DFT results

When 4H-SiC (P63mc) with Ti on 6.25% of the C sites (3.0×10²¹ cm⁻³) (periodic array of neutral dopants, site beside 4 Si (quasi-cubic), at the undoped r2SCAN lattice, site symmetry m, no spin-orbit coupling) is calculated with DFT (r2SCAN) (remark: not checked against measurements; the structure may be peculiar to so small a cell), the theoretical mean energy of the third-lowest impurity band in the gap (above the valence band edge) is 2.21 eV, the theoretical bottom of the third-lowest impurity band in the gap (above the valence band edge) is 1.81 eV, the theoretical top of the third-lowest impurity band in the gap (above the valence band edge) is 2.54 eV, the filling of the third-lowest impurity band in the gap is 100 %, the share on Ti of the third-lowest impurity band in the gap is 56 % and the share on Ti's neighbors of the third-lowest impurity band in the gap is 19 %.